{"formula": "tetragonal BrCdCl2K", "sg": "P4/mmm, No. 123", "xc": "DFT (LDA)", "remark": "doubtful", "hole mass (harmonic mean over directions) [m_e]": 0.461}
{"formula": "tetragonal LiO4ScZn2", "sg": "I-42m, No. 121", "xc": "DFT-PBEsol", "hole mass (harmonic mean over directions) [m_e]": 2.798, "shear modulus (Hill average) [GPa]": 32.64, "Young's modulus (Hill average) [GPa]": 88.89, "elastic constant C11 [GPa]": 123.4, "elastic constant C12 [GPa]": 97.41}
{"formula": "rhombohedral GeNiO3", "sg": "R3c, No. 161", "xc": "DFT-PBEsol", "remark": "not the ground state; doubtful: the gap is so narrow that the bands may be inverted", "hole mass (harmonic mean over directions) [m_e]": 2.341}
{"formula": "triclinic In2MgSSe3", "sg": "P1, No. 1", "xc": "DFT (LDA)", "hole mass (harmonic mean over directions) [m_e]": 0.308, "energy of mixing from MgIn2Se4 and MgIn2S4 in the I-4 structure [meV/atom]": 1.998}
{"formula": "cubic F6HfMg", "sg": "Fm-3m, No. 225", "xc": "DFT (LDA)", "remark": "doubtful", "hole mass (harmonic mean over directions) [m_e]": 3.162}
{"formula": "rhombohedral BiCs2I6In", "sg": "R-3, No. 148", "xc": "DFT-r2SCAN", "hole mass (harmonic mean over directions) [m_e]": 0.095}
{"formula": "tetragonal Na2O4PTl", "sg": "I-42m, No. 121", "xc": "DFT-r2SCAN", "remark": "doubtful", "hole mass (harmonic mean over directions) [m_e]": 0.876}
{"formula": "CsCdAs", "sg": "P4/nmm", "xc": "DFT-r2SCAN", "hole mass (harmonic mean over directions) [m_e]": 0.464}
{"formula": "orthorhombic AsCa3ClMgSe2", "sg": "Immm, No. 71", "xc": "WC", "hole mass (harmonic mean over directions) [m_e]": 0.485}
{"formula": "AgY2AsTe2", "sg": "I-4m2", "xc": "r2SCAN+SOC", "hole mass (harmonic mean over directions) [m_e]": 0.662}
{"formula": "tetragonal AgS2Y", "sg": "P-42_1m, No. 113", "xc": "TASK", "hole mass (harmonic mean over directions) [m_e]": 0.722}
{"formula": "orthorhombic O2SnSr", "sg": "Pmmn, No. 59", "xc": "r2SCAN+D3(BJ)", "hole mass (harmonic mean over directions) [m_e]": 1.531}